r²SCAN+rVV10 predicts that Cl6 Eu1 Fr2 Na1 (space group Fm-3m, cubic) has an n-type DOS effective mass of 3.4 m_0, an effective conduction band density of states (300 K) of 1.6e+20 cm^-3, an energy separation to the opposite-spin conduction band minimum of 4.04 eV, an effective mass of a hole (m*h) of 3.6 m_0, an effective hole mass for density of states calculations of 4.3 m_0 and an effective density of states in the valence band at 300 K of 2.2e+20 cm^-3. r2SCAN meta-GGA predicts that Ga1 Nb3 O9 (space group Pmc2₁, orthorhombic) has a ∂Eg/∂p of 29.5 meV/GPa, a calculated dE_g/d ln V of -3.75 eV, a calculated volume deformation potential of the minimum direct band gap of -3.33 eV and a modulus of hydrostatic compression of 127 GPa. r²SCAN+U predicts that Y2NiAlO6 (space group P21/c) has an effective electron mass at 24° to the ab-plane normal of 2.9 m_0, an effective electron mass in the b direction of 5.6 m_0 and an effective mass of electrons at an angle of 11° to [10−1] of 26 m_0. r2SCAN meta-GGA gives Ir3 Mg2 Sn1 (space group Cmmm, orthorhombic) a ρλ figure of merit along the worst transport axis of 17.6 ×10⁻¹⁶ Ω m².